DFT results

Formula; System; Functional; Remark; Result
Mo (110), bare; "triethylaluminium adsorbed on a full inhibitor layer of (dimethylamino)trimethylsilane (bound by SiMe3(NMe2) → SiC5H14N* + ½ H2; 2.0 per nm²), lateral cell area: 1.54 nm²"; r²SCAN+rVV10; "not checked against measurements; the inhibitors move aside, over an unknown barrier"; molecular adsorption energy (negative if bound) -1.56 eV
the Ta vacancy on Al/Ta-terminated D022 Al3Ta(112); ideal cut; r2SCAN; "not checked against measurements; uses lower magnetic states in which it wasn't relaxed"; effective formation energy at 300 °C relative to the stoichiometric bulk crystal 0.22 eV
*Al(CH3)3F → *Al(CH3)3 + *F on Al3Ti(110) (Al-terminated); -; harmonic transition-state theory on rev-vdW-DF2; this method missed its lab check on barriers; "log10(k_1/s⁻¹), forward step, T = 200 °C 4.2; log10(k_1/s⁻¹), forward step, T = 300 °C 5.7; log10(k_1/s⁻¹), forward step, T = 400 °C 6.6; log10 of the reverse rate constant in s⁻¹ at 300 °C, per site at unit coverages 7.3"
hcp osmium; -; HSE06; not checked against measurements; "ρ₀λ product along a (constant mean free path approximation) 6.78 ×10⁻¹⁶ Ω m²; resistivity–mean free path product for transport along c, constant-λ approximation 4.38 ×10⁻¹⁶ Ω m²; direction-averaged ρ₀λ product (constant mean free path approximation) 5.74 ×10⁻¹⁶ Ω m²"
rutile (titania); point defect Se_{O}; DD-RSH-CAM; -; "d_NN(Se–O) at q = +6 1.68 angstrom; displacement of Se from the lattice site in charge state +6 1.61 angstrom; d_NN(Se–O) at q = +4 1.72 angstrom; displacement of Se from the lattice site in charge state +4 1.52 angstrom; d_NN(Se–Ti) at q = 0 2.38 angstrom; displacement of Se from the lattice site in charge state 0 0.51 angstrom"
P42/nmc-phase HfO2 whose cation sites are 6.25% Ca and whose O sites are 3.12% vacant, the vacancies compensating the dopant; cell and ions relaxed to zero stress, single Hf30Ca2O62 SQS cell; LDA; "not checked against measurements; the tetragonal cell is distorted, and is tetragonal only on average"; "shortest edge length of the pseudo-cubic unit cell 5.042 angstrom; intermediate pseudo-cubic cell parameter 5.044 angstrom; max(a_pc, b_pc, c_pc) 5.078 angstrom"
substitutional Cl on Mo sites at the MoSi2(110)/TaN(0001) interface (tetragonal MoSi2, Ta-terminated WC-type TaN); areal solute density 1/0.71 nm⁻², commensurate 4:9 surface cells, θ = 0.1°, ε(TaN) = 2.8%, 2.5%; r2SCAN; "this method missed its lab check; an idealized interface, with no sites tried inside the TaN; the host has moments that may be an artifact; the conductor would break within itself first"; "Rice-Wang ΔW_sep per solute, solute retained on the cleaved MoSi2 surface (< 0 embrittling) -3.55 eV; segregation-induced change in W_sep per unit area (solute staying on the MoSi2 fracture surface) -0.80 J m⁻²"
surface dissociation step CH3CNCH2* + * → CH2CNCH2* + H* on Ni/Si-terminated NiSi(111); -; rev-vdW-DF2; "not checked against measurements; the surface itself rearranges"; surface reaction energy ΔE, each adsorbate in its own cell -0.11 eV
a Ga dangling bond (backed by three N) near the interface of Al2O3 on Al0.25Ga0.75N(0001); 0.9 Å into the Al0.25Ga0.75N from interface 1, the Ga face, (0001), of Al0.25Ga0.75N against Al2O3, total charge 0, reaction: Ga-H + H2O → Ga-OH + H2; HISS; "one path at one site in one model; the products have a lower arrangement; not checked against measurements"; "activation energy of the reverse reaction 0.94 eV; energy change of the reaction (products minus reactants) -0.10 eV"
(Ca, Ti)-codoped w-Al0.75Sc0.25N with Ca on 8.33% and Ti on 8.33% of cation sites; zero stress, one Al28Sc12Ti4Ca4N48 special quasirandom structure (SQS), single-domain; PBEsol; the same calculation in r2SCAN+rVV10 missed its lab check; "33 component of the piezoelectric strain tensor d 29.8 pm/V; 31 component of the piezoelectric strain tensor d -10.8 pm/V; 15 component of the piezoelectric strain tensor d -2.9 pm/V; d33,f piezo coefficient of a clamped thin film (c-axis direction) 14.45 pm/V"
[Ti(C4H5NO4)(OH)2(H2O)] in aqueous solution; "distorted octahedral, singlet, ligand bound by 1 amine N and 2 carboxyl O; ligand, in any protonation state: iminodiacetate"; ωB97M-V/SMD//B3LYP-D4 with no outer waters; -; "q_IAO(Ti) 1.47 e; intrinsic atomic orbital charge on the iminodiacetate ligand -1.04 e; IAO group charge averaged over the hydroxide ligands -0.32 e; net IAO charge on the coordinated water molecule 0.20 e; highest IAO charge on any H atom 0.446 e"
bare NiAl(110); "surface Al atom (bonded to 6 Ni and 4 Al, and to Cl of the adsorbate; 0.1 Å above the adsorbate-free surface's top heavy atom; one of 2 alike) beside intact adsorbed BCl3, coverage 1.08 per nm²"; r²SCAN+rVV10; -; "minimum bond distance r_min(Al–Ni) 2.49 angstrom; longest Al–Ni bond length 2.63 angstrom; shortest Al–Al bond length 2.89 angstrom; longest Al–Al bond 3.01 angstrom; Al–Cl(ads) bond length 2.38 angstrom"